DFT results

Crystal	Symmetry	System	Functional	Result
Ag2HgSiS2Se2	Fmm2	-	LDA	lowest optical phonon at the zone centre (negative if imaginary) 16.44 cm⁻¹
Ba2UP2O10	C2/m	under biaxial strain of +2.25% in the (100) plane	DD-PBE0	calculated smallest direct gap 6.286 eV